Calculated properties

Q: What does r2SCAN meta-GGA give for Hf2MnGa6 [C2/m, no. 12]?
A: The J_s is 0.23 T and the spin polarization of the density of states at the Fermi level is -15 %.

Task: estimate the r2SCAN+rVV10 shifted to the HSE06 gap result for C6H8N2 [P2_1/c, no. 14].
Answer: refractive index n (λ → ∞) 1.72, electronic part of the relative permittivity (ε_el) 2.97, index of refraction at 589 nm 1.76, long-wavelength birefringence 0.113, Δn at 589 nm 0.126 and Abbe number (ν_d) 28

Task: estimate the r2SCAN+rVV10 result for AuHg3Br [R-3m].
Answer: ε_2^inter(3 eV) 7.8 and ε_2^inter(5 eV) 5.9

Task: estimate the r2SCAN meta-GGA result for La2Pt6GaSi [Pmmn].
Answer: reflectance at 450 nm 49 %, reflectance at 550 nm 53 %, reflectance at 633 nm 54 % and reflectance at 650 nm 55 %

Task: estimate the HSE06 hybrid DFT result for Li2EuGeSeS3 [Cm, no. 8].
Answer: calculated minimum direct band gap 2.12 eV

Q: What does r2SCAN+rVV10 give for C22H28MnN4O6 [P-1, no. 2]?
A: The magnetic moment is 0.08 Bohr magnetons per atom.

Q: What does r2SCAN meta-GGA give for Sr4N2HI [R-3m, no. 166]?
A: The electron occupation of the 2p subshell per nitrogen atom is 4.8, the occupied N 2p band centre relative to the VBM is -0.30 eV, the electron occupation of the 1s subshell per hydrogen atom is 1.6, the occupied H 1s band centre relative to the VBM is -2.97 eV, the electron occupation of the 5p subshell per iodine atom is 5.7 and the occupied I 5p band centre relative to the VBM is -3.19 eV.

Q: What does r2SCAN+U give for AgCo3(HPO4)2(PO4) [C2/c]?
A: The spin splitting between the valence band edges is 0.02 eV and the energy of the other spin channel's band edge above the conduction band minimum is 0.12 eV.